DFT results

Mg2CuIn in I4/mmm; DFT-r2SCAN; unscreened Drude ħω_p 7.89 eV; lowest principal unscreened plasma frequency 7.72 eV; lowest-energy plasmon 12.38 eV; plasmonic quality factor −ε1/ε2 at 633 nm 1.1; percentage of solar radiation absorbed by an opaque slab 17 %; VLT (10 nm film) 19 %
tetragonal RuSrP in P4/nmm, No. 129; r2SCAN+rVV10; unscreened Drude ħω_p 2.79 eV; lowest principal unscreened plasma frequency 2.10 eV; lowest-energy plasmon 9.67 eV; percentage of solar radiation absorbed by an opaque slab 55 %; VLT (10 nm film) 41 %; bandwidth of hyperbolic dispersion 0.00 eV
Zr3C2Bi in P63/mmc; DFT-r2SCAN; unscreened Drude ħω_p 5.11 eV; lowest principal unscreened plasma frequency 2.80 eV; lowest-energy plasmon 18.61 eV; plasmonic quality factor −ε1/ε2 at 633 nm 0.41; percentage of solar radiation absorbed by an opaque slab 41 %; VLT (10 nm film) 36 %
tetragonal Al₈PdSc₂ in P4/mmm, No. 123; DFT-r2SCAN; unscreened Drude ħω_p 4.93 eV; lowest principal unscreened plasma frequency 3.21 eV; lowest-energy plasmon 15.88 eV; percentage of solar radiation absorbed by an opaque slab 41 %; VLT (10 nm film) 15 %; bandwidth of hyperbolic dispersion 0.00 eV